Calculated properties

At the r2SCAN level, a Zn atom (neighbours O at 1.93, 1.97, 2.01 and 2.10 Å; nearest metal Zn at 3.05 Å; 4.52 Å from the defect) at an O vacancy holding one H (charge 0; as H on metal; the missing O was bonded to 2 Ga and 1 Zn; nearest metals Ga at 1.9 Å, Zn at 2.5 Å, Ga at 2.9 Å, Ga at 3.0 Å and In at 3.6 Å) in amorphous InGaZnO4 (remark: a learned potential made the glass; this form is never the stable one in HSE06) shows an integrated s spin density within the atom's PAW sphere of 0.003 electrons, a p-orbital spin population in the atom's PAW sphere of 0.003 electrons and a net spin of d character in the atom's projector augmented-wave sphere of 0.002 electrons.